{"formula": "Ir", "sg": "Fm3̄m, cubic", "case": "unsupported 3.95-nm-thick nanosheet with (110) faces, made, 29 atomic layers thick, [11̄0] transport at 300 K, states projected onto atom-centered spheres", "xc": "r²SCAN", "remark": "a lower magnetic state may have been missed", "G_layer/G_total (ballistic, layer 7 from the top) [%]": 3.4, "G_layer/G_total (ballistic, layer 8 from the top) [%]": 3.3, "G_layer/G_total (ballistic, layer 9 from the top) [%]": 3.3, "G_layer/G_total (ballistic, layer 10 from the top) [%]": 3.5, "G_layer/G_total (ballistic, layer 11 from the top) [%]": 3.3, "G_layer/G_total (ballistic, layer 12 from the top) [%]": 3.4}
{"formula": "reactant complex (RC) of the protolysis RuF₅(g) + HCOOH(g) → Ru(HCOO)F₄(g) + HF(g)", "case": "quartet PES", "xc": "ωB97M-V//ωB97X-D3(BJ)", "remark": "not checked against measurements", "ΔH(298 K) relative to separated reactants [kJ/mol]": -169.7}
{"formula": "diamond cubic Si", "sg": "Fd3̄m, cubic", "case": "pair made of a substitutional sulfur dopant and a substitutional selenium dopant, lowest formation energy configuration for each q", "xc": "HSE", "remark": "a charge isn't stable at this strain", "change in defect formation energy at +2% biaxial strain in the (001) plane, most favorable orientation, charge state 0 [meV]": -194}
{"formula": "α-cristobalite SiO2(101) with 4.9 single silanols per nm²", "case": "band of the Ru-O stretch of OH bonded to Ru (one mode per cell) at the reacting site after the step O-Ru(C5H5)* + H2O → O-Ru(OH)* + CpH (earlier: RuCp2 binds at O-H and loses Cp as CpH), 1.6 nm² cell", "xc": "rev-vdW-DF2", "remark": "such values missed their lab check in r2SCAN+rVV10; the product may have lower forms; less sure, as it couples to atoms that were held", "harmonic vibrational wavenumber ν̃ [cm⁻¹]": 593}
{"formula": "Si₃H₈* on Si-terminated Mo₃Si(110) precovered by PF₃* at 3.7 nm⁻²", "case": "1.35 nm² surface supercell", "xc": "r2SCAN+rVV10//rev-vdW-DF2", "remark": "the same calculation in rev-vdW-DF2 missed its lab check on clean surfaces; the layer rearranges into a higher form than its reference, and a lower one may exist; it may split as it lands", "E_ads − E_ads(clean surface), positive if weaker [eV]": 0.69}
{"formula": "Zn2SnO4", "sg": "P4122", "case": "interstitial F, with the pure elements as reservoirs", "xc": "HSE", "remark": "a lower state may be missing; not checked against measurements", "E_f(q = -1, EF = E_VBM) [eV]": 2.26}
{"formula": "the aqueous cleavage of the Sn-O bond of Sn(CH3)(OH)2-OSn(OH)2CH3 (a cluster model of a tin-oxo resist) by HF", "case": "3 further explicit waters, etchant at 1 mol/L, a path on which the metal first binds the new group", "xc": "ωB97M-V/C-PCM//B3LYP-D4", "remark": "this method missed its lab check; the metal has fewer neighbors than in many solids, so may react far more easily than its film; the metal may hold too few waters; ωB97M-V's barriers on metals are below measured ones; forms with a further bridge, which can be much lower, were left out", "effective activation Gibbs energy at 25 °C (maximum rise above the lowest preceding minimum, reactants included) [kJ/mol]": 27.6, "log10 of the Eyring rate constant per bond (s⁻¹) at 25 °C and 1 M etchant": 8.0}
{"formula": "a 4-atom Nb cluster on TiN(111), with a full layer of O in the places of the next N", "case": "unreacted with the surface", "xc": "GGA-PBEsol", "remark": "the same calculation in r2SCAN+rVV10 missed its lab check; rests on an intact structure that is metastable against reacting with the surface; an idealized termination; the flat form isn't level", "relative energy of the upright or heaped isomer with respect to the flat-lying isomer [eV]": -1.14}
{"formula": "beta-Si₃N₄", "case": "mercury incorporated on the silicon sublattice, charge -1, spin 1/2, about Cs symmetry, nucleus: N with 2 Si at 1.68 to 1.69 Å and 1 Hg at 2.16 Å, with the most spin", "xc": "DD-PBE0 on HSE06 geometries", "isotropic hyperfine parameter A_iso of ¹⁴N [MHz]": 30.1, "axial part b of the ¹⁴N hyperfine interaction (A∥ = a_iso + 2b) [MHz]": 24.4, "¹⁴N nuclear quadrupole coupling constant [MHz]": 4.83, "atomic spin population (Voronoi partitioning) [electrons]": 0.474}
{"formula": "gas-phase abstraction Si(CH3)3(N(CH3)2) + Br → Si(CH2)(CH3)2(N(CH3)2) + HBr", "xc": "r2SCAN-D4//ωB97X-D3(BJ)", "heat of reaction ΔH at 298 K [kJ/mol]": 38.3}
{"formula": "4H-SiC", "case": "pair made of chlorine incorporated on the carbon sublattice and an oxygen interstitial defect, 4H polytype, charge state 0, point group Cs", "xc": "RPBE at r2SCAN's lattice", "average distance between the defect O atom and 2 neighboring Si atoms [Å]": 1.706}
{"formula": "amorphous Ga-Zn mixed oxide with a molar Ga-to-Zn ratio of 1:2", "case": "Zn atom (bonded to 4 O; 3.44 Å from the defect) at interstitial H (charge -1; as a hydroxyl; nearest metals Ga at 2.3 Å, Zn at 2.4 Å, Ga at 2.6 Å, Ga at 2.7 Å and Zn at 2.8 Å)", "xc": "r²SCAN", "remark": "not checked against measurements; a learned potential made the glass; it may ionize in a larger cell; metals trap two of the electrons, and in HSE06 such forms are almost never as stable as charge +1; without the cell's charged background, about 0.2 eV higher per unit of positive charge; with the core hole its sign may differ", "initial-state Zn 1s core-level binding energy shift relative to the Zn average in the defect-free film [eV]": -0.06, "initial-state Zn 1s core-level shift (CLS) from the same atom's binding energy in the pristine structure [eV]": -0.02}
{"formula": "m-ZrO₂", "case": "pair made of chlorine incorporated on the oxygen sublattice and scandium incorporated on the zirconium sublattice, charge -1, spin 1/2, on the O site with 3 Zr at a mean 2.09 Å, about C1 symmetry, nucleus: O with 4 Zr at 2.11 to 2.30 Å, 2.11 Å from the atom with the most spin", "xc": "DD-PBE0 on HSE06 geometries", "a_iso(¹⁷O) [MHz]": 1.47, "electron–nuclear dipolar coupling constant T for ¹⁷O (A∥ = A_iso + 2T) [MHz]": -6.54, "quadrupolar coupling constant χ of oxygen-17 [MHz]": -0.38, "atomic spin population (Voronoi partitioning) [electrons]": 0.071}
{"formula": "amorphous Al2O3 with 7.2 OH per nm²", "case": "etch step *Al + *OH + HI(g) → *Al-I + H2O(g) (HI turning OH into H2O), 1.11 nm² cell", "xc": "ωB97M-V//r2SCAN+rVV10", "remark": "not checked against measurements; a higher saddle may lie on the way; a lower path may exist; one patch of a glass that a learned potential made; other bonds change too; the saddle covers only a later part of the step; the surface is metastable, as it has a lower form", "ΔE‡ relative to the initial state [eV]": 0.03, "transition-state energy vs. reactants at infinite separation [eV]": -0.67}
{"formula": "Al4Sb3As", "sg": "P-43m", "case": "C on Sb's site, an ordered alloy", "xc": "r2SCAN+rVV10 with HSE06 band edges + a hydrogenic model with r2SCAN's band mass", "remark": "spin-orbit coupling matters here, and is left out; this method missed its lab check", "trap level Et − Ev (0/−1) [eV]": 0.06, "trap depth Ec − Et (0/−1) [eV]": 1.36}
{"formula": "ordered AlSb₀.₁₂₅As₀.₈₇₅", "sg": "F4̄3m, cubic", "case": "tantalum interstitial defect, ordered alloy", "xc": "HSE", "remark": "a lower state may be missing; spin-orbit coupling matters here, and is left out; less sure for a partly filled d or f shell; this method missed its lab check", "trap level Et − Ev (+2/+1) [eV]": 0.89, "trap depth Ec − Et (+2/+1) [eV]": 0.77, "trap level Et − Ev (+1/0) [eV]": 1.36, "trap depth Ec − Et (+1/0) [eV]": 0.30}
{"formula": "Ni substituting for Cu at the Σ5 (210)[001] symmetric tilt grain boundary in fcc Cu", "case": "one Ni atom per 0.14 nm² of boundary, pulled along its normal at 0 K with the lateral lattice held, 30-site bicrystal 3.6 Å across at its narrowest with boundaries 12 Å apart", "xc": "r²SCAN", "remark": "not checked against measurements; the boundary hardly binds this guest, so it's unlikely to reach this coverage; usually a few % past an instability", "theoretical strength σth (maximum normal stress in tension) [GPa]": 19.0}
{"formula": "(101̄0) surface of AlN with one NH₂ group bonded to each outermost aluminum and one hydrogen atom to each outermost nitrogen", "case": "band of the symmetric N-H stretch of NH2 bonded to Hf (2 modes per cell) at the reacting site after the step N-H* + N-Hf(NH2)3* → (N)2Hf(NH2)2* + NH3 (earlier: HfCl4 binds at N-H and loses Cl as HCl, then NH3 replaces the grafted group's Cl with NH2, releasing HCl (three times)), 0.9 nm² supercell", "xc": "r2SCAN+rVV10", "remark": "not checked against measurements; the product may have lower forms", "infrared band strength per cell for out-of-plane polarisation [km/mol]": 0.0}
{"formula": "clean Si₀.₂₅Ge₀.₇₅(001) (2 × 1)", "case": "gain peak (mostly the antisymmetric deformation of CH3 bonded to Si) in the infrared difference spectrum (after less before, reacting groups only, field normal to the surface, 20 cm-1 line width) of the step SiH3CH3(g) → SiH2CH3* + H* (at the two atoms of one dimer (bare Si and bare Si)), 2.5 nm² supercell", "xc": "r2SCAN+rVV10", "remark": "not checked against measurements; the product may have lower forms", "height-matched single-line IR intensity gained per simulation cell [km/mol]": 4.3}
{"formula": "PH adsorbed on the Al/Ru termination of RuAl(110)", "xc": "optB88-vdW//rev-vdW-DF2", "remark": "the same calculation in rev-vdW-DF2 missed its lab check", "ΔE_form (ref. PH₃(g) and H₂(g)) [eV]": -1.68}
{"formula": "reaction MoCp2Cl2* + H* → MoCpCl2* + CpH* on Mo(110)", "xc": "rev-vdW-DF2", "remark": "this method puts whole depositions too far uphill", "reaction energy at infinite separation of the adsorbed species [eV]": -2.24}
{"formula": "the transition state for diffusion of F into the Si/Ti-terminated Ti5Si3(0001) surface", "case": "the most weakly bound atom of an adsorbed layer of 10.4 F atoms/nm² (5 per cell), with the others left on the surface, between its most stable site on the surface and that up to 2.15 Å deep", "xc": "rev-vdW-DF2", "lower transverse-mode frequency of fluorine in the rigid-lattice approximation [cm⁻¹]": 240, "vibrational wavenumber of F in the frozen host (upper of two modes normal to the path) [cm⁻¹]": 430}
{"formula": "interstitial oxygen near the interface between amorphous La₂O₃ and the underlying amorphous SiO₂", "case": "host: amorphous La₂O₃, depth from interface 1: 4.4 Å, coordination at charge +2: 2 La + 1 Si, at charge -2: 2 La + 1 Si", "xc": "HSE", "remark": "one site in one model; includes a wider rearrangement of the stack; the defect moves or rebonds away from this site; its depth differs with its charge; this method missed its lab check", "Et − Ev (0/-2), a-La₂O₃ [eV]": 1.77, "EC − Et (0/-2, a-La₂O₃) [eV]": 2.95, "Et − Ev (0/-2), a-SiO₂ [eV]": 3.85, "EC − Et (0/-2, a-SiO₂) [eV]": 3.62}
{"formula": "HO₂⁻-induced Si–N scission in Si(CH₃)₂(NH₂)-NHSiH₃ (a cluster mimicking SiCN) in aqueous medium via a pathway that preserves the reagent's O–O bond", "case": "with 3 extra explicit water molecules and 1 M etchant, via an associative route", "xc": "PBE0-D3(BJ)/SMD//B3LYP-D4", "remark": "this method missed its lab check; ωB97M-V's Si-N barriers are far below those from measured etch rates", "effective activation Gibbs energy at 25 °C (maximum rise above the lowest preceding minimum, reactants included) [kJ/mol]": 76.0, "log10 of the Eyring rate constant per bond (s⁻¹) at 25 °C and 1 M etchant": -0.5}